Simulation summary

gaseous InF2Cl, name: chlorodifluoroindium by G0W0@ωB97X-D3(BJ)//ωB97X-D3(BJ) => binding energy of occupied level 1 (counted from the highest, with levels of like energy grouped) 12.6 eV
the reaction MoBr4* → MoBr3* + Br* on Mo(110) precovered with 10.7 O per nm², 1.12 nm² cell by rev-vdW-DF2 (remark: this method missed its lab check on clean surfaces' barriers; the layer has a lower arrangement that the search missed; the layer rearranges into a higher form than its reference, and a lower one may exist; the clean surface's value is doubtful) => energy of the transition state less that on the clean surface, both relative to the gas 3.30 eV
Si(111) with one H on each top Si atom, etch step (*Si)SiHF2 + H(g) → *Si• + SiH2F2(g) (H• breaking the last Si-Si back bond), 1.15 nm² slab cell by HSE06-D3(BJ)//r2SCAN+rVV10 with a CCSD(T) cluster correction (remark: not checked against measurements) => reaction energy (from the separated reactants to the separated products) -1.06 eV, reaction energy (from the separated reactants to the adsorbed products, before desorption) -1.28 eV, desorption energy of the gaseous product 0.22 eV
c-BN, H interstitial defect (H_i), N↑ − N↓ equivalent to 0 μB at q = +1 and 1 μB at q = 0 by r²SCAN => mass-weighted displacement ΔQ between the charge states (+1/0) 0.86 amu^½ Å, largest displacement of an atom between the charge states (+1/0) 0.46 Å
HfO2:Be (Pca2₁, 3.12% cation-site substitution, 1.56% of O sites vacant for charge balance), epitaxial constraint: polar phase (111), biaxial strain -2%, orientation of lowest energy for this phase, 1 SQS, Hf31BeO63 by HSE06 on r2SCAN+rVV10 geometries (remark: not checked against measurements) => energy relative to the polar Pca21 film 0.0 meV per formula unit
InAlP2 (P-4m2) with Ge on 1.56% of the P sites (3.4×10²⁰ cm⁻³), ordered alloy, periodic array of neutral dopants, at the undoped r2SCAN lattice, no spin-orbit coupling by LAK on r2SCAN geometries (remark: not checked against measurements) => energy of the conduction valley at 0.21 of the way from Γ to Z relative to the band edge (undoped host) 0.137 eV, change on doping in the energy of the conduction valley at 0.21 of the way from Γ to Z relative to the band edge 0.000 eV, energy of the conduction valley at R relative to the band edge (undoped host) 0.323 eV, change on doping in the energy of the conduction valley at R relative to the band edge 0.001 eV
a-InGaZnO (In:Ga:Zn = 2:3:1), O atom (bonded to 2 In and 1 Ga at 1.84 to 2.12 Å), pristine structure from quench run 8 by r²SCAN (remark: such values missed their lab check; a learned potential made the glass) => quadrupole coupling C_Q of ¹⁷O 5.07 MHz, field-gradient asymmetry η 0.69
monolayer ZrS2 on a polar monolayer of α-In2Se3-type Ga2Se3, 1×1 on 1×1 cells, the polar layer strained to fit, the polar layer's dipole away from ZrS2, which lies on its sixfold side by HSE06-D3(BJ) on r2SCAN+rVV10 geometries (remark: not checked against measurements) => electrostatic potential step (vacuum above minus below) -1.406 V
Ni(CO)4/SiH3N(CH3)2 thermal ALD of NiSi on Ni/Si-terminated NiSi(010), cell axes ordered b < a < c, doses: 10 Pa for 2 s then 100 Pa for 10 s, with 5 s purges by a mean-field microkinetic model on optB88-vdW//rev-vdW-DF2 (worse than guessing on published processes) (remark: this model missed its lab check; growth from the precursor alone may be false; the model has no sink for the precursor's carbon, so any that stays limits growth; saturation is unsure, as dense layers rebuild the surface; no growth of NiSi, with solid C favoured; that may be false, as this functional puts deposition too far uphill; a gap in growth may be false, as a full layer can jam in the model) => net Ni growth per cycle (300 °C) 0.033 atoms/nm², net Si growth per cycle (300 °C) 0.066 atoms/nm²
short-circuited stack of SrO-ended SrRuO3(001) bottom electrode, tetragonal P4mm BaTiO3 (001) film and SrO-ended SrMoO3(001) top electrode, 17 cation planes thick, ending in TiO2, cubic perovskite SrRuO3 and cubic perovskite SrMoO3 strained to fit the film, abrupt single-domain model, polarized away from the top interface, at the interface that the polarization points away from by r2SCAN+rVV10 (remark: not checked against measurements) => distance from the film's outermost cations to the electrode's first plane 1.95 Å, buckling of the electrode's first plane 0.16 Å, Bader charge of the nearer half of the electrode 2.12 e/nm², mean Bader charge of the film's outermost O -1.32 e, greatest height of the film's O beyond its outermost cations 0.14 Å
amorphous oxide of In and Ga in the atomic ratio 1:1, Ga atom (bonded to 4 O; 2.38 Å from the defect) at interstitial H (charge +1; as a hydroxyl; nearest metals Ga at 2.4 Å, Ga at 2.4 Å, In at 2.8 Å, In at 2.9 Å and Ga at 3.0 Å) by r²SCAN (remark: not checked against measurements; a learned potential made the glass; includes a lasting rearrangement of the glass; without the cell's charged background, about 0.2 eV higher per unit of positive charge; with the core hole its sign may differ) => initial-state Ga 1s binding-energy shift (relative to its element's mean in the defect-free film) 0.04 eV, initial-state Ga 1s binding-energy shift (relative to the same atom without the defect) 0.14 eV
wurtzite InN (space group P6_3mc), Fe interstitial defect (Fe_i), defect charge +2, spin moment 4 μ_B, concentration 1·10²⁰ cm⁻³, RTA solution at T = 300 K, neglecting scattering by free electrons and holes by HSE06 (partly with r2SCAN force constants) + T-matrix and Boltzmann transport (remark: the same calculation in r2SCAN missed its lab check on dopants that give free carriers; the defect's scattering is probably a little low; leaves out scattering by the defect's spin or reorientation) => phonon frequency (below which 50% of the heat is carried) 1.4 THz, phonon mean free path (below which 50% of the heat is carried) 670 nm
hydroxylated α-Al2O3(0001), with 15.3 bridging OH per nm², band of the O-H stretch of hydrogen-bonded OH bonded to two Al (the lower in wavenumber of 2 such; one mode per cell) at the reacting site before the step O-SiMe3* + AlMe3 → O-AlMe2* + SiMe4 (earlier: SiMe3(NMe2) binds at O-H and loses NMe2 as HNMe2), 1.4 nm² cell by GGA-PBEsol (remark: not checked against measurements) => infrared intensity (per cell, field normal to the surface) 0.0 km/mol
added W atom in a-Ta3N5, averaged over the lowest-energy site in each cell by HSE06 on r2SCAN geometries (remark: not checked against measurements; a learned potential made the glass; charge or spin leaves the guest in some cells; an electronic state is unsure; a charge between them is left out, as it didn't stay on the guest) => transition level above valence band (+6/+4) 1.65 eV
O_i in a-In-Ga-Zn-O (In:Ga:Zn = 3:2:1), mean across sites by DD-PBE0 + transition-state theory with r2SCAN prefactors (remark: a learned potential made the glass; not checked against measurements; it may sooner change its charge at most sites; a lower hop is often missed) => log10 of the lowest-barrier hop's rate per second (charge 0, the O-O bond passes to another pair of O, at 100 °C) -6.8, log10 of the lowest-barrier hop's rate per second (charge 0, the O-O bond passes to another pair of O, at 250 °C) -1.1, log10 of the lowest-barrier hop's rate per second (charge 0, the O-O bond passes to another pair of O, at 400 °C) 2.1
AlN(0001) with 75% F coverage relative to the top-layer Al sites, surface Al atom (bonded to F and 3 N; 1.7 Å below the adsorbate-free surface's top heavy atom) beside intact adsorbed acetic acid, θ = 1.00 nm⁻² by r2SCAN ΔSCF on r2SCAN+rVV10 geometries (remark: its lab check passed, but had no case like this; the slab has an unscreened polarization field; the slab's own field lowers the top's lines by roughly 0.55 eV against the substrate's; a bond of the surface opens) => core-level Al 2p3/2 binding-energy shift (relative to the substrate's own line) -0.30 eV, initial-state part of the Al 2p3/2 shift (relative to the substrate's own line) -0.73 eV
amorphous SiO2 with a surface OH density of 4.1 nm⁻², band of the symmetric Si-Cl stretch of Cl bonded to Si (one mode per cell) at the reacting site before the step O-SiHCl2* + H2O → O-SiHCl(OH)* + HCl (earlier: SiHCl3 binds at O-H and loses Cl as HCl), 1.5 nm² per periodic cell by r2SCAN+rVV10 (remark: one small patch, and a learned potential made the glass) => mean length of the stretching bonds 2.051 Å, Cartesian force constant between the bond's two atoms (along the bond) 14.2 eV/Å²
initially adsorbate-free Cu(110) slab with Br added at an areal density of 11.2 nm⁻², recoil ejection of Br from the surface, outermost Br atom with 2 Br-Cu bonds to the surface, recoil along the outward surface normal, 0.72 nm² cell, 0 K by r2SCAN+rVV10 on r2SCAN geometries (remark: the same calculation in r2SCAN missed its lab check on differences between elements' cohesive energies) => frozen-atom removal energy (to take neutral Br far away with every atom frozen) 3.84 eV
W_Zn with added H near the a-Al2O3/a-InGaZn4O7 interface, 6.9 angstroms inside the InGaZn4O7 (amorphous) from interface 1 by HSE (remark: one site in one model; this method missed its lab check) => isotropic W-183 hyperfine coupling of the atom with the most spin (charge state +4) -10.6 MHz
gaseous CuCl, 10 Pa in 100 Pa of N2 by unimolecular rate theory on CCSD(T)//PBE0-D3(BJ) (remark: the same calculation in ωB97M-V missed its lab check on main-group rates; the vapour is mostly oligomers, which may decompose faster; faster routes may be missing; the program warned about an electronic state) => log10 of an upper bound on the total one-step unimolecular decomposition rate by way of monomers in s⁻¹ (100 °C) -60.5, log10 of an upper bound on the total one-step unimolecular decomposition rate by way of monomers in s⁻¹ (200 °C) -44.6, log10 of an upper bound on the total one-step unimolecular decomposition rate by way of monomers in s⁻¹ (300 °C) -34.3, log10 of an upper bound on the total one-step unimolecular decomposition rate by way of monomers in s⁻¹ (400 °C) -27.0
amorphous Sc2O3, one N2 molecule, at one cell's bottleneck, in a ring of 4 Sc and 4 O atoms, centred 1.6 Å from the nearest atom of the undisturbed glass, closest contact N to O 2.10 Å, at the transition state by r2SCAN+rVV10 (remark: a learned potential made the glass; bonds of the glass change; for the intact gas, which may also react with the glass; a lower path may be missing) => Bader charge of the molecule -0.30 e, bond length in the molecule 1.137 Å, largest displacement of an atom of the glass 0.77 Å, strain energy of the glass 2.70 eV
wurtzite ZnO (space group P6_3mc), Cu dopant on a Zn site paired with an O vacancy defect (CuZn–VO), charge 0, spin 1/2, about Cs symmetry, nucleus: Cu with 3 O at 1.91 to 1.95 Å, part of the defect and with the most spin by DD-PBE0 on HSE06 geometries (remark: this charge is never the stable one) => net spin on the atom (in its Voronoi cell) 0.761 electrons
reaction Ru(C2H5)Cp(CO)2* → RuCp(CO)2* + C2H5* on Ru(0001) precovered with 5.0 C2H5 per nm², slab cell with a surface area of 1.59 nm² by optB88-vdW//rev-vdW-DF2 (remark: the same calculation in rev-vdW-DF2 missed its lab check on clean surfaces' barriers; the layer rearranges into a higher form than its reference, and a lower one may exist; the search may have missed a lower arrangement of the layer) => activation barrier from the adsorbed reactant 0.78 eV
nonpolar orthorhombic Pbcn polymorph of HfO2 in which La occupies 3.12% of the metal positions and H occupies 1.56% of the anion positions, relaxed lattice parameters and positions (zero stress), one Hf31LaO63H SQS, no configurational averaging by GGA-PBEsol (remark: not checked against measurements) => energy relative to the polar Pca21 phase 64.8 meV per formula unit